Simulation summary

When acetylacetone (enol) adsorbed on GaN(10-10), with one F on each top Ga and one H on each top N (molecular adsorption, coverage 1.01 nm⁻²) is calculated with r2SCAN+rVV10, the closest H···O hydrogen-bonding contact, surface N-H as donor is 1.91 Å and the largest change in C–O bond distance upon adsorption is 0.014 Å.

When HCOOH/Ge(100)-(2×1)-Cl (one Cl bonded to each dimer atom) (molecular adsorption, coverage 0.78 nm⁻²) is calculated with r2SCAN+rVV10, the smallest H-acceptor separation among adsorbate-donated O-H···Cl hydrogen bonds is 2.17 Å, the largest change in C–O bond distance upon adsorption is -0.032 Å, the largest change in O–H bond distance upon adsorption is 0.012 Å and the largest change in C–H bond distance upon adsorption is -0.004 Å.